First-principles data

- B32 LiZn(111), 14.0 Å film: DFT-LDA E_vac − EF 4.25 eV